DFT results

r2SCAN run on orthorhombic ZrMnGe [Pnma], (0 0 1) slab, terminated by Ge over Zr finished: workfunction = 3.79 eV
PBE0 run on monoclinic hafnium(IV) oxide, N–Nb defect pair (N(i)–Nb(Hf)) (remark: Nb_Hf–N_i can rearrange into a lower defect) finished: transition level ε(4+/3+) measured from the VBM = 1.68 eV, transition level ε(3+/2+) measured from the VBM = 1.97 eV, transition level ε(2+/0) measured from the VBM = 2.60 eV